Calculated properties

When the etch step F2(g) → F (on a further Si and a further Si) + F (on the site's own Si), with the surface's Si-Si parted (the first reaction of F2 near the Si-Si back bond of (*Ge)(*Si)SiF2; once the site has reacted with 1 F2; Ge in place of one of the site's Si neighbours) on silicon (100) surface in the 2×1 reconstruction with one fluorine atom at each end of every dimer (computational cell spanning 1.18 nm² in the surface plane) is calculated with HSE06-D3(BJ)//r²SCAN+rVV10 (remark: not checked against measurements), the adsorption energy before reaction (negative if bound) is -0.04 eV and the reaction energy (from the separated reactants to the product) is -5.73 eV.